DFT-r2SCAN run on LiBa2ReN4 (P21/m) finished: ΔE_hull = 0.0 meV atom⁻¹, energy of cohesion = 5.05 eV per atom, calculated density = 6.29 g/cm^3, formation energy with SOC = -0.997 eV per atom
DFT-r2SCAN run on Li2(BH4)(NH2) (R-3) finished: slope of ω(P) for the highest-energy phonon = 8.1 cm-1/GPa, mode Grüneisen parameter of the highest-frequency phonon = 0.03, bulk modulus (K) = 14 GPa
r2SCAN+rVV10 run on praseodymium oxide iodide (P4/nmm) (remark: without LO-TO splitting) finished: highest-frequency Γ mode without LO–TO splitting = 478 cm⁻¹
r2SCAN+U run on MnV3O8 (manganese vanadium oxide) (Cm), T/K = 300 finished: frequency at which the normalised accumulated lattice thermal conductivity for 100 nm crystallites reaches 50% = 83 cm⁻¹, frequency at which the normalised accumulated lattice thermal conductivity for 100 nm crystallites reaches 90% = 299 cm⁻¹